Simulation summary

tetragonal NaO8PuW2 in I-4, no. 82; r2SCAN; absolute local spin moment on Pu including SOC 4.30 μ_B; net spin moment μ_S from a spin-orbit calculation 4.87 μB per formula unit